First-principles data

Q: What does r2SCAN+rVV10//rev-vdW-DF2 give for CH3CH2CHC adsorbed on the Ru (10-11) facet (remark: the same calculation in rev-vdW-DF2 missed its lab check)?
A: The formation energy relative to CH4(g) and H2(g) is 2.36 eV.

Task: estimate the RPBE//rev-vdW-DF2 result for atomic H adsorbed on Rh(111) (remark: the same calculation in rev-vdW-DF2 missed its lab check).
Answer: formation energy referenced to gas-phase H2 -0.37 eV

Task: estimate the HSE06 result for the N_O defect in amorphous InGaZnO4 with a low mass density of 5.53 g cm⁻³ (O site with d(O–Zn) = 1.96 Å and d(O–In) = 2.05, 2.07 Å in the defect-free cell, εF at CBM, μ = ½E(N2) and ½E(O2)) (remark: a learned potential made the glass; not checked against measurements, and a related check on crystals missed; a single hole may be bound too weakly; one site in one model).
Answer: E^f (q = 0) 4.37 eV

Q: What does r2SCAN+rVV10//rev-vdW-DF2 give for CH3C(CH2)O adsorbed on Mo(110) (remark: the same calculation in rev-vdW-DF2 missed its lab check)?
A: The energy of formation from CH4(g), H2O(g) and H2(g) is 1.17 eV.

Task: estimate the RPBE//rev-vdW-DF2 result for Ti(CH3)Cl* on Si-terminated TiSi2(021) (C49 phase, cell with a < c < b) (remark: the same calculation in rev-vdW-DF2 missed its lab check).
Answer: ΔE_form (ref. Ti(s), CH4(g), HCl(g), H2(g)) -1.41 eV

Q: What does RPBE//rev-vdW-DF2 give for NH2 on a tetragonal MoSi2(110) surface terminated by both Mo and Si atoms (remark: the same calculation in rev-vdW-DF2 missed its lab check)?
A: The formation energy relative to NH3(g) and H2(g) is -0.36 eV.